DFT results

Compound & Case & Method & Remark & ⟨d_bond⟩ in cation layer 1 from the higher-E_vac face [angstrom] & ⟨d_bond⟩ in cation layer 2 from the higher-E_vac face [angstrom] & ⟨d_bond⟩ in cation layer 3 from the higher-E_vac face [angstrom] & ⟨d_bond⟩ in cation layer 4 from the higher-E_vac face [angstrom] & ⟨d_bond⟩ in cation layer 5 from the higher-E_vac face [angstrom] & ⟨d_bond⟩ in cation layer 6 from the higher-E_vac face [angstrom] \\
\hline
Pbcn ZrO₂ (101) slab in vacuum (7 cation layers) & indexing cell: 5.0 × 5.6 × 5.2 Å, adsorbates: none & r2SCAN+rVV10 & not checked against measurements; the Pbcn crystal isn't quite a minimum & 2.095 & 2.118 & 2.088 & 2.098 & 2.090 & 2.146 \\